Calculated properties

| Crystal | Space group | Case | Functional | Remark | Result |
|---|---|---|---|---|---|
| amorphous SiO₂ with 4.1 OH groups/nm² | - | N atom (in C12H31MoN4; bonded to C and Mo; accepting an H bond from O; one of 2 alike) of reacted Mo(NtBu)2(NMe2)2 (turned into C12H31MoN4 (with H from the slab, on O)), coverage 0.34 per nm² | r²SCAN ΔSCF on r²SCAN+rVV10 geometries | not checked against measurements; one small patch, and a learned potential made the glass; the surface is metastable, as it has a lower form; other products may be lower | core-level N 1s binding-energy shift (relative to N bonded to C and Mo in gaseous Mo(NtBu)2(NMe2)2) 0.20 eV; initial-state part of the N 1s shift (relative to N bonded to C and Mo in gaseous Mo(NtBu)2(NMe2)2) 0.77 eV; final-state (screening) part of the N 1s shift (relative to N bonded to C and Mo in gaseous Mo(NtBu)2(NMe2)2) -0.57 eV |
| amorphous form of InGaZnO₄ | - | In atom (bonded to 5 O at 2.06 to 2.27 Å), defect-free, quenched sample 6 | HSE06 on r²SCAN geometries | such values missed their lab check, which had only other elements; a learned potential made the glass | quadrupole coupling C_Q of ¹¹⁵In -189 MHz |
| MeSH adsorbed on Ru(0001), with a quarter layer of O in hcp hollows (2×2) | - | coverage 0.99 per nm², intact | r²SCAN+rVV10 | - | net Bader charge on the adsorbate 0.15 e; work function change on adsorption -0.84 eV |
| tetragonal copper dialuminide (CuAl₂) | I4/mcm, #140 | pair of substitutional titanium (replacing aluminum) and interstitial fluorine atoms, θ phase structure, 96-site supercell | PBEsol on rescaled r²SCAN geometries | not checked against measurements; the interaction reaches far, so further shells and periodic images may matter | binding energy (of the most stable configuration found, positive if they attract) 0.166 eV |
| single Ag adatom on Si(100)-(2×1):Cl (1 Cl per Si dimer atom) | - | - | transition-state theory on rev-vdW-DF2 with r²SCAN+rVV10's prefactor | the same calculation in r2SCAN+rVV10 missed its lab check on barriers; only a scale, as the barrier is under 3 kT | rate per path of hopping in the easiest direction (400 °C) 6.2e+10 s⁻¹ |
| pristine m-HfO₂(001) | - | ordered monolayer of the alcohol C8H18O (R-OH → RO* + H*, R = octyl, H* on a surface anion), 2.53 molecules per nm², 2 per cell | r²SCAN+rVV10 on rev-vdW-DF2 geometries | not checked against measurements | reaction energy per molecule (from the uncoated surface and the gas, negative if favourable) -3.04 eV |
| amorphous Al₂O₃ with 7.2 OH/nm² | - | MoOCl4 adsorbed on a full inhibitor layer of bis(dimethylamino)dimethylsilane (bound by SiMe2(NMe2)2 + H* → SiC4H12N* + C2H7N; 1.8 per nm²), less one molecule per cell,, 1.11 nm² cell | HSE06-D3(BJ)//r²SCAN+rVV10 | not checked against measurements; one patch of a glass that a learned potential made; the slab has a lower form | molecular adsorption energy (negative if bound) -1.31 eV |
| gaseous AlF3(NMe3) | - | - | PBE0-D3(BJ) | - | Al-F distance (centre to ligand) 1.661 Å; Al-N distance (centre to ligand) 1.984 Å; intrinsic atomic orbital charge on the central Al 1.61 e; Bader charge on the central Al 2.56 e |
| defect complex of an oxygen vacancy and an added chlorine atom near the a-Al₂O₃/a-In₃GaZn₂O₈ heterointerface | - | 0.4 Å into the amorphous Al2O3 from interface 1 | DFT-HSE06 | one site in one model; shallow levels aren't counted | stable charge across the gap of amorphous In3GaZn2O8 1 e |
| molybdenum interstitial in amorphous Nb₂O₅ | - | charge +2, Fermi level at mid-gap, mean over cells' lowest sites | DFT-r2SCAN | not checked against measurements; a learned potential made the glass | solution energy (against bulk Mo) -1.66 eV; solution energy (against a free Mo atom) -7.27 eV |
| extra rhodium atom in fluorosilicate glass (SiOF) with F content of 7% | - | charge 0, mean over cells' lowest sites | PBEsol on r²SCAN geometries | not checked against measurements; the glass is a bond-switching model | solution energy (against bulk Rh) 4.67 eV; solution energy (against a free Rh atom) -2.00 eV |
| Ti8C5 | R-3m | r2SCAN structure | DFT-HSE06 | - | ballistic conductance per area (across the (0001) plane) 0.196 ×10¹⁵ S/m²; ballistic conductance per area (across the (10-10) plane) 0.219 ×10¹⁵ S/m²; ballistic conductance per area (across the (11-20) plane) 0.214 ×10¹⁵ S/m²; ballistic conductance per area (across the (10-11) plane) 0.219 ×10¹⁵ S/m² |
| a-InZnO (In:Zn = 1:3) | - | Zn atom (bonded to 5 O at 1.97 to 2.19 Å), defect-free, quenched sample 4 | DFT-r2SCAN | such values missed their lab check; a learned potential made the glass | quadrupole coupling C_Q of ⁶⁷Zn 21.0 MHz; field-gradient asymmetry η 0.27 |
| gaseous AuCl(N2)⁺ | - | doublet, cation of: chloro(dinitrogen)gold | ωB97X-D3(BJ) | - | Hirshfeld charge on the Au atom 0.52 e; Hirshfeld charge on the Cl atom 0.25 e; Hirshfeld charge on the dinitrogen ligand 0.23 e; Hirshfeld spin population on the Au atom 0.20; Hirshfeld spin population on the Cl atom 0.79; Hirshfeld spin population on the dinitrogen ligand 0.01 |
| reaction Ti(CH3CH(CH3)OH)(CH3CH(CH3)O)3(NH)* → Ti(CH3CH(CH3)O)3(NH)* + CH3CH(CH3)OH* on N/Ti-terminated TiN(100) | - | - | RPBE//rev-vdW-DF2 | this method puts whole depositions too far uphill | reaction energy (each species adsorbed separately) -0.26 eV |
| a regular Si-N bond near the interface of Si2N2O on Si(001) | - | 2.2 Å into the amorphous Si2N2O from interface 1, total charge 0, reaction: Si-N + HF → Si-F + H-N | r²SCAN+rVV10 | one path at one site in one model; the bonds that change differ from those named; may include a change elsewhere in the stack; not checked against measurements | reaction energy (final less initial state) -1.82 eV |